Task: estimate the SevenNet-0 (machine-learned potential) result for Zr2Ga3 in Cmcm (remark: without LO-TO splitting).
Answer: highest Γ-point phonon frequency 297 cm^-1